crystal  symmetry  system  functional  remark  result
otherwise bare Ge(001)-(2×1) strained −1.5% in plane  -  reaction H* + H* → H2(g) (recombinative desorption) at the two atoms of one dimer (Ge-H and Ge-H), lateral cell area of 2.48 nm²  transition-state theory on r2SCAN+rVV10  this method missed its lab check on barriers; a higher saddle may lie on the way; other bonds change too; the surface rearranged as it relaxed  log10 of the rate constant in s⁻¹ at 300 °C -3.0; log10 of the rate constant in s⁻¹ at 400 °C -0.6; log10 of the rate constant in s⁻¹ at 500 °C 1.3
SiClI3(ads) → SiI3(ads) + Cl(ads) on C54-TiSi2(131) (Si/Ti termination, a < b < c)  -  -  r2SCAN+rVV10//rev-vdW-DF2  the same calculation in rev-vdW-DF2 missed its lab check; it probably has a faster way to split; only an estimate, as no saddle converged; a reactant or product has no intact minimum  transition-state energy relative to the gas-phase reactant -2.41 eV
MeSO3H adsorbed on β-Si3N4(0001) with 6.0 NH2 and 6.0 NH per nm²  -  coverage 0.67 per nm², reacted: split into CH3SO3 (unbound) and H (on N), 1 O-H bond opened  r2SCAN+rVV10  not checked against measurements; other products may be lower  reactive chemisorption energy, gas-phase reference (negative = exothermic) -1.60 eV
hydroxylated monoclinic HfO2(-111) with terminal and bridging OH densities of 2.3 and 2.3 nm⁻² respectively  -  band of the bend of OH bonded to two Hf (mixed with the W-O stretch of O bonded to W; the highest in wavenumber of 4 such; one mode per cell) at the reacting site after the step O-H* + WF6 → O-WF5* + HF, A_cell = 1.3 nm²  r2SCAN+rVV10  such values missed their lab check in r2SCAN+rVV10; the product may have lower forms  harmonic wavenumber 993 cm⁻¹; harmonic band position after H → D exchange 731 cm⁻¹
(2×1) oxygen-covered Mo(110) surface at half-monolayer coverage in threefold sites  -  reaction H2O → OH* + H* (dissociative adsorption), lateral cell area of 1.12 nm²  rev-vdW-DF2//r2SCAN+rVV10  r2SCAN+rVV10 missed its lab check on barriers  Ea from the adsorbed state 0.35 eV; apparent barrier referenced to separated reactants -0.32 eV; reverse reaction barrier 0.49 eV
OH-terminated wz-CoO(0001), 5.7 bridge-bonded OH per nm², a model for cobalt's native oxide  -  reaction O-H* + Mo(NMe2)4 → O-Mo(NMe2)3* + HNMe2 (Mo(NMe2)4 = tetrakis(dimethylamido)molybdenum), lateral cell area 1.40 nm², under 10 Pa of gas  transition-state theory on rev-vdW-DF2//r2SCAN+rVV10  this method missed its lab check on sticking probabilities; a spin crossing wasn't calculated; an electron probably moves on adsorption; includes a rearrangement of the surface; its electronic state is in doubt; this method nearly closes the oxide's gap  Arrhenius activation energy of the reaction from the adsorbed state at 250 °C 0.95 eV; log k (base 10, k in s⁻¹) for the surface reaction from the adsorbed state at 250 °C 3.5
CH3C(CH2)CH3* → CH3C(CH2)CH2* + H* on Ru(10-15)  -  -  harmonic transition-state theory on RPBE//rev-vdW-DF2  -  200 °C forward rate constant, log10(k/s⁻¹) 12.0; 300 °C forward rate constant, log10(k/s⁻¹) 12.1; 400 °C forward rate constant, log10(k/s⁻¹) 12.2; base-10 logarithm of the per-site reverse rate constant in s⁻¹ at 300 °C and unit coverages 6.9; log10 of the reactive sticking coefficient at 300 °C 0.0
substitutional chlorine impurity (Cl_O) in amorphous In-Ga-Zn-O of composition In:Ga:Zn = 1:3:2  -  O site with Ga–O = 1.85 Å and In–O = 2.09, 2.09 Å before defect formation  HSE06 (relaxed in HSE06)  a learned potential made the glass; not checked against measurements; one site in one model  energy change on filling the oxygen vacancy from ½Cl2 (charge 0 before and +1 after, Fermi level at the conduction band edge, negative if favourable) -0.77 eV; energy change on filling the oxygen vacancy from ½Cl2 (charge +2 before and +1 after, Fermi level at the conduction band edge, negative if favourable) -1.02 eV
OSG (SiCOH) with one methyl group per Si atom (modeled as Si22C22O33H66)  -  one triplet O2 molecule, at the minimum-energy site of one simulation cell, centre 1.1 Å from the closest atom of the guest-free glass, closest contact O···H = 2.60 Å  r2SCAN+rVV10  not checked against measurements; the glass is a bond-switching model; the search can miss sites where the gas takes an electron or reacts  incorporation energy relative to the isolated gas species (negative if bound) -0.22 eV; zero-point vibrational energy (ZPVE) correction to the solution energy 0.02 eV
the gas-phase dissociation CClBr2 → CBr2 + Cl  -  -  CCSD(T)//ωB97X-D3(BJ)  not checked against measurements  bond strength (BDE, 0 K) 2.85 eV
the gas-phase dissociative electron attachment e⁻ + TaH2F3 → TaH2F2 + F⁻  -  -  r2SCAN-D4//ωB97X-D3(BJ)  not checked against measurements  minimum energy thermochemically required for the reaction at 0 K 2.65 eV
Ca-doped, O-deficient tetragonal HfO2 (P42/nmc) with Ca on 6.25% of cation sites and compensating vacancies on 3.12% of O sites  -  epitaxially strained to the (111) plane of the polar phase at 0% biaxial strain, in its own lowest-energy orientation, single Hf30Ca2O62 SQS  PBEsol  the same calculation in r2SCAN+rVV10 missed its lab check; the tetragonal cell is distorted, and is tetragonal only on average  ⟨ε^S⟩, static relative permittivity 29.0; static relative permittivity perpendicular to the film plane, strain held fixed, 4-fold axis inclined about 55° to the normal 29.0; lowest principal low-frequency permittivity at constant strain, electronic plus ionic 24.4; middle eigenvalue of the static dielectric tensor at fixed strain 29.3; largest principal low-frequency dielectric constant, clamped (fixed strain) 33.2
AlMe2Cl adsorbed on GaN(0001), with three Cl for every four top Ga atoms  -  adsorbed as the whole molecule, 0.95 per square nanometre  r2SCAN+rVV10  the slab has an unscreened polarization field; at best metastable, as a reacted form is lower in r2SCAN+rVV10; a bond of the surface opens  adsorbate net charge from Bader analysis 0.35 e; vacuum level shift upon adsorption 0.07 eV
amorphous 4:1:1 indium-gallium-zinc oxide  -  O atom (bonded to 3 In and 1 Zn at 2.01 to 2.23 Å), defect-free, melt-quenched sample 3  r2SCAN with semicore states  such values missed their lab check; a learned potential made the glass  ¹⁷O quadrupolar coupling constant C_Q 3.40 MHz
gas-phase reaction Nb(OMe)5 + H2O → Nb(OH)(OMe)4 + MeOH  -  -  r2SCAN-D4//PBE0-D3(BJ)  not checked against measurements  enthalpy change of the reaction at 298 K 5.0 kJ mol⁻¹
amorphous 4:2:3 indium-gallium-zinc oxide  -  O atom (neighbours Ga at 1.80 Å (which has 4 O), In at 2.04 Å (5 O), In at 2.29 Å (6 O); 2.56 Å from the defect) at an O vacancy holding one H (charge -1; as H on metal; the missing O was bonded to 3 In; nearest metals In at 1.7 Å, In at 2.1 Å, In at 2.3 Å, Ga at 3.0 Å and Zn at 3.1 Å)  r2SCAN ΔSCF  not checked against measurements; a learned potential made the glass; it may ionize in a larger cell; metals trap two of the electrons, and in HSE06 such forms are almost never as stable as charge +1; without the cell's charged background, about 0.2 eV higher per unit of positive charge  EB(O 1s) − ⟨EB(O 1s, defect-free film)⟩ -0.25 eV
dissociative electron ionisation of isolated MnI(CO) (products: MnI, CO⁺, 2 e⁻)  -  -  B2GP-PLYP-D3(BJ)//ωB97X-D3(BJ)  not checked against measurements; spin-contaminated  minimum energy thermochemically required for the reaction at 0 K 14.33 eV
Al  Fm-3m  free-standing 1.15 nm thick (111) film, 5 atomic planes, ordered array of 7.3 O adatoms per nm² on the upper surface  r2SCAN  this method missed its lab check on elements' work functions  WF (avg. of top and bottom faces) 4.21 eV
ZnInGaO4  R3m  Er on Ga's site, ordered model, neutral, 1e20 defects/cm³, averaged over directions  PBEsol (partly with r2SCAN force constants) + T-matrix and Boltzmann transport  the same calculation in r2SCAN missed its lab check; the real, disordered material conducts heat much less well  phonon thermal conductivity at 300 K with the defect's mass mismatch but unchanged force constants 20.8 W m⁻¹ K⁻¹; LTC at 300 K with the defect modelled solely by changes in interatomic force constants 21.7 W m⁻¹ K⁻¹
InF3(01-12)  -  ligand transfer F* + SiHCl(CH3)2 → Cl* + SiHF(CH3)2, which hands Cl to a top In atom (originally bonded to 6 F), A = 1.17 nm² per surface cell  RPBE//r2SCAN+rVV10  r2SCAN+rVV10 missed its lab check on barriers  Ea from the adsorbed state 0.29 eV; energy of the TS referenced to the separated reactants 0.57 eV; barrier for the reverse step, starting from the adsorbed products 0.90 eV; effective activation energy Ea,eff (largest uphill climb from any state to a later one, desorption included) 0.57 eV
single Al dopant replacing a host atom 4.4 Å under the W(110) surface  -  -  r2SCAN+rVV10 on rescaled rev-vdW-DF2 geometries  the same calculation in rev-vdW-DF2 missed its lab check on pure metals  substitutional formation energy E_form (Al supplied by solid aluminum, W removed to solid tungsten) 0.06 eV
amorphous In-Ga-Zn oxide (In:Ga:Zn = 3:1:1)  -  In atom (bonded to 5 O; 3.97 Å from the defect) at interstitial H (charge +1; as a hydroxyl; nearest metals In at 2.5 Å, In at 2.8 Å, In at 2.9 Å, In at 3.1 Å and In at 3.1 Å)  r2SCAN  such values missed their lab check, which had only other elements; a learned potential made the glass  ¹¹⁵In quadrupolar coupling constant C_Q 260 MHz; asymmetry ηQ of the quadrupole coupling tensor 0.47
AlNi  Pm-3m  free-standing 0.72 nm thick (100) film, 5-atomic-layer slab, Al termination on both surfaces, ordered F overlayer adsorbed on the upper one at a coverage of 6.1 atoms/nm², 300 K, current ∥ [010]  r2SCAN  not checked against measurements  G_ball/W 7.03 G₀/nm; area-specific ballistic conductance G_bal/A 0.762 ×10¹⁵ S/m²; specific ballistic conductance (G/A) divided by its bulk value 0.771; σ/σ_bulk (same constant τ) 0.857
one Si solute atom at a top-plane substitutional site of the Rh(211) stepped surface  -  -  rev-vdW-DF2  -  h_Si above the clean-surface top atomic plane -0.19 angstrom; Si off-centering distance 0.20 angstrom; nearest Si–Rh separation 2.46 angstrom; atoms-in-molecules (AIM) charge of silicon 0.54 e; largest host-lattice atomic displacement u_max 0.07 angstrom
hydrogen interstitial near the interface between monoclinic HfO2(001) and amorphous SiO2  -  monoclinic HfO2 region, 2.3 Å from interface 2, coordination changing from 1 O at q = +1 to 2 Hf at q = -1  HSE06  one site in one model; its depth differs with its charge; this method missed its lab check; includes rebonding  configuration-coordinate difference ΔQ between the +1 and -1 charge states 12.7 amu^½ Å
amorphous ternary oxide containing indium and zinc in a mole ratio of 1 to 5  -  Zn atom (bonded to 4 O; 3.66 Å from the defect) at interstitial H (charge -1; as a hydroxyl; nearest metals Zn at 2.3 Å, Zn at 2.4 Å, Zn at 2.4 Å, Zn at 2.5 Å and In at 2.8 Å)  HSE06 on r2SCAN geometries  such values missed their lab check; a learned potential made the glass; it may ionize in a larger cell; metals trap two of the electrons, and in HSE06 such forms are almost never as stable as charge +1  ⁶⁷Zn quadrupole coupling C_Q (eQV_zz/h) 28.9 MHz
Ga dangling bond (backed by three As) with Si in place of the Ga near the interface of Al2O3 on In0.5Ga0.5As(110)  -  depth 0.8 Å in In0.5Ga0.5As, interface 2 = lower (110) In0.5Ga0.5As face meeting Al2O3  HSE06  one site in one model; shallow levels aren't counted  stable charge state at the VBM of In0.5Ga0.5As 2 e; q (EF at In0.5Ga0.5As CBM) 0.00 e
a 3-layer stack of InSe in AbbA CaaC AbbA stacking  -  sites lettered from the bottom, anions in capitals  HSE06 on r2SCAN+rVV10 geometries  not checked against measurements  CBM weight on layer 2 from the bottom 40 %; CBM weight on layer 3 from the bottom 30 %
clean (100) surface of MgO  -  surface O atom (bonded to 5 Mg, and to O of the adsorbate; 0.1 Å below the adsorbate-free surface's top heavy atom) beside adsorbed atomic O, adsorbed at a surface density of 0.71 × 10¹⁴ per cm²  HSE06 ΔSCF on r2SCAN+rVV10 geometries  less sure, as electrons probably drifted into a level that the hole pulls down  O 1s core-electron binding energy (CEBE) from the adsorbate-free substrate's vacuum level on a scale anchored to one measured line 536.18 eV; O 1s CLS relative to the substrate component 2.48 eV
gaseous AlMe2(SH)⁺  -  doublet, cation of: dimethyl(sulfanyl)aluminium  ωB97X-D3(BJ)  -  vibrational zero-point energy 2.180 eV
Rh3LuB2  P6/mmm  -  r2SCAN+SOC + Boltzmann transport  the same calculation in r2SCAN missed its lab check; the mean free path is too short for Boltzmann transport to be reliable  phonon-limited electrical resistivity along a at 373 K 118 micro-ohm cm; ρc(373 K), phonon-limited 20.6 micro-ohm cm; phonon-limited electrical resistivity at 373 K, averaged over directions 45.8 micro-ohm cm
TiN(111), with a full layer of O in the places of the next N, and H on one O in three  -  C atom (in C4HF5, which has no bond to the surface; bonded to 2 F and C; one of 2 alike) of reacted hexafluorobutadiene (split into C4HF5 (with H from the slab, with no bond to the surface) and HF (with H from the slab, with no bond to the surface)), coverage 1.08 per nm²  RPBE ΔSCF on r2SCAN+rVV10 geometries  its lab check passed, but had no case like this; an idealized termination; other products may be lower; a charge-transfer final state, so the main line may lie higher  C 1s BE (vs. EF, one-point calibration to experiment) 288.41 eV